We ran LAK on r²SCAN geometries on an In atom (bonded to 5 O; to 6 O without the defect; 2.83 Å from the defect) at interstitial H (charge -1; as H on metal; nearest metals In at 2.0 Å, In at 2.1 Å, In at 2.4 Å, In at 2.8 Å and In at 3.3 Å) in In2O3 (amorphous) (remark: such values missed their lab check, which had only other elements; a learned potential made the glass; usually not the lowest form at this charge) and found that its quadrupole coupling C_Q of ¹¹⁵In is 224 MHz.
When dissociation of adsorbed SiH2Cl2 into SiHCl2* and H* on Si-terminated CoSi2(111) bearing 0.7 ⁱPr-DAD per nm² (1.49 nm² cell, iPr-dad: 1,4-diisopropyl-1,4-diazabutadiene) is calculated with harmonic transition-state theory on RPBE//rev-vdW-DF2 (remark: the saddle is mainly another motion than the bond's breaking; the reactant is unbound in this method, so this means little), the log10 of the forward rate constant in s⁻¹ (200 °C) is 7.4, the log10 of the forward rate constant in s⁻¹ (300 °C) is 8.2 and the log10 of the forward rate constant in s⁻¹ (400 °C) is 8.7.